Calculated properties

SrGeP2O8 [P-3, #147], temperature: 300 | Boltzmann equation in PET-MAD (on a structure that the potential relaxed and DFT didn't) | Λ at κ_cum/κL = 0.5 (MLP-based phonon BTE, 300 K) 3.7 nm
Na2Pt [I4/mcm] | r2SCAN | average volume per atom 22.9 Å^3/atom
AgAlGe [Ama2, #40] | r2SCAN | lowest optical phonon frequency at Γ 38 cm⁻¹ | highest zone-centre vibrational wavenumber excluding the longitudinal-optical (LO) shift 202 cm⁻¹
RbAu(SeO4)2 [C2/m, #12] | r²SCAN+rVV10 | magnetic moment per atom 0.00 μ_B/atom
MgBC [P63/mmc] | r2SCAN | ρ_calc 3.01 g cm⁻³ | E_coh 5.17 eV per atom | electronic density of states at the Fermi level N(EF) 0.167 per eV per atom
NbBe [Cmcm, #63] | r2SCAN | magnetic moment per atom 0.00 μ_B/atom
Li2MgH4 [Fd-3m] | HSE06 | E_form -0.32 eV per atom
CaTb2S4 [I-42d, #122], spin-restricted | r2SCAN | E_form -2.40 eV per atom